r2SCAN+SOC run on Pb2WO5 [#12], mobile electrons finished: maximum power factor per unit relaxation time (PF/τ) at 300 K = 6.2 ×10¹⁰ W/(m K² s), maximum power factor per unit relaxation time (PF/τ) at 600 K = 14 ×10¹⁰ W/(m K² s), maximum power factor per unit relaxation time (PF/τ) at 900 K = 18 ×10¹⁰ W/(m K² s)
r2SCAN+SOC run on InBi [P4/nmm], holes (remark: The undoped crystal's own electrons and holes change the coefficient by 10 μV/K or more up to 10²⁰ per cm³ at 300 K, up to 10²¹ at 600 K and up to 10²¹ at 900 K, and the second set's often at heavier doping and lower temperature too. Those values hang on the overlap, and on giving electrons and holes the same relaxation time. r2SCAN can close a real gap. HSE06 gives these bands no gap) finished: maximum power factor per unit relaxation time (PF/τ) at 300 K = 8.6 ×10¹⁰ W/(m K² s), maximum power factor per unit relaxation time (PF/τ) at 600 K = 29 ×10¹⁰ W/(m K² s), maximum power factor per unit relaxation time (PF/τ) at 900 K = 53 ×10¹⁰ W/(m K² s)
r2SCAN+SOC run on SrBiO3 [R3], holes (remark: The holes are so heavy that they may hop rather than move in bands, which the calculation assumes) finished: maximum power factor per unit relaxation time (PF/τ) at 300 K = 12 ×10¹⁰ W/(m K² s), maximum power factor per unit relaxation time (PF/τ) at 600 K = 11 ×10¹⁰ W/(m K² s), maximum power factor per unit relaxation time (PF/τ) at 900 K = 9.9 ×10¹⁰ W/(m K² s)
r2SCAN+SOC run on K2NaAlP2 [Ibam], electrons finished: maximum power factor per unit relaxation time (PF/τ) at 300 K = 8.2 ×10¹⁰ W/(m K² s), maximum power factor per unit relaxation time (PF/τ) at 600 K = 25 ×10¹⁰ W/(m K² s), maximum power factor per unit relaxation time (PF/τ) at 900 K = 42 ×10¹⁰ W/(m K² s)
r2SCAN+SOC run on C7H4N3OTl [#2], holes (remark: The holes are so heavy that they may hop rather than move in bands, which the calculation assumes) finished: maximum power factor per unit relaxation time (PF/τ) at 300 K = 3.4 ×10¹⁰ W/(m K² s), maximum power factor per unit relaxation time (PF/τ) at 600 K = 4.1 ×10¹⁰ W/(m K² s), maximum power factor per unit relaxation time (PF/τ) at 900 K = 4.2 ×10¹⁰ W/(m K² s)
HSE06+SOC run on IrAl3 [#194], mobile electrons finished: maximum power factor per unit relaxation time (PF/τ) at 300 K = 0.31 ×10¹⁰ W/(m K² s), maximum power factor per unit relaxation time (PF/τ) at 600 K = 0.97 ×10¹⁰ W/(m K² s), maximum power factor per unit relaxation time (PF/τ) at 900 K = 1.4 ×10¹⁰ W/(m K² s)
HSE06+SOC run on moganite (SiO2), mobile electrons finished: maximum power factor per unit relaxation time (PF/τ) at 300 K = 2.9 ×10¹⁰ W/(m K² s), maximum power factor per unit relaxation time (PF/τ) at 600 K = 8.3 ×10¹⁰ W/(m K² s), maximum power factor per unit relaxation time (PF/τ) at 900 K = 15 ×10¹⁰ W/(m K² s)
HSE06+SOC run on CdSc2S4 [#227], mobile electrons finished: maximum power factor per unit relaxation time (PF/τ) at 300 K = 2.2 ×10¹⁰ W/(m K² s), maximum power factor per unit relaxation time (PF/τ) at 600 K = 5.9 ×10¹⁰ W/(m K² s), maximum power factor per unit relaxation time (PF/τ) at 900 K = 11 ×10¹⁰ W/(m K² s)